Simulation summary

crystal; system; method; remark; core-level C 1s binding-energy shift (relative to C bonded to 3 H and Pt in gaseous Pt(MeCp)Me3) [eV]
pristine (0001) facet of β-phase Si3N4; "C atom (bonded to 3 H and Pt; C-Pt 1.99 Å) of intact adsorbed Pt(MeCp)Me3, 0.67 nm⁻² coverage"; PBEsol ΔSCF on r2SCAN+rVV10 geometries; "not checked against measurements; the surface is metastable, as it has a lower form; partly dissociated, with a bond stretched by over 18%; at best metastable, as a reacted form is lower"; 1.56